Calculated properties

With DFT-HSE06, we obtain for the Sr2Cu(AsO4)2 (001) surface in C2/m, No. 12 (top layer O, then O and Sr, from the bulk band edges) an electron affinity of 3.4 eV.

With r2SCAN+rVV10, we obtain for a (0001) slab of palladium thiophosphate (Pd3P2S8) in P-3m1, No. 164 (top layer S, then P, from the bulk band edges) an electron affinity of 4.8 eV.

Calculations on the pyrochlore lanthanum hafnium oxide (110) surface in Fd-3m, No. 227 (top layer half a plane of LaHf, then 2 O, from the bulk band edges) with DFT-HSE06 yield an electron affinity of -1.0 eV.

With DFT-HSE06, we obtain for the C16H14N2O4Pb (010) surface in C2/c, No. 15 (top layer 2 O, then 2 H, from the bulk band edges) an electron affinity of 3.6 eV.

Calculations on a (100) slab of chromium dibromide (CrBr2) in C2/m, No. 12 (top layer Br, then Cr, from the bulk band edges) with r2SCAN+U+rVV10 yield an electron affinity of 4.4 eV.

With DFT-HSE06, we obtain for the Ba2Nb2O7 (100) surface in Cmc21, No. 36 (top layer Ba2Nb2O7, then Ba2Nb2O7, from the bulk band edges) an electron affinity of 1.9 eV.

Calculations on the Ba4GeSiS8 (010) surface in Pmc21, No. 26 (top layer Ba, then 2 S, from the bulk band edges) with DFT-HSE06 yield an electron affinity of 1.6 eV.

Calculations on the Ba4PtO6 (11-20) surface in R-3c, No. 167 (top layer 2 Ba, then 2 O, from the bulk band edges) with DFT-r2SCAN yield an electron affinity of 0.5 eV.

With DFT-HSE06, we obtain for the double perovskite Ba2YSbO6 (100) surface (top layer YSbO4, then O, from the bulk band edges) an electron affinity of 0.5 eV.

Calculations on the C2H6K3O8P (1-10) surface in P-1, No. 2 (top layer H (out of HO), then half a plane of H2O2, O (out of HO), H (out of HO), K, half a plane of H2O2, KH, O (out of HO) and O, from the bulk band edges) with r2SCAN+rVV10 yield an electron affinity of 0.1 eV.

With DFT-HSE06, we obtain for the (10-11) surface of LiSrP in P63/mmc (ending in half a plane of Sr over Li, from the bulk band edges) an electron affinity of 0.5 eV.

Calculations on a (001) slab of cesium bis(fluorosulfonyl)amide (CsNS2O4F2) in P21/c, No. 14 (top layer F, then O, from the bulk band edges) with DFT-HSE06 yield an electron affinity of 1.2 eV.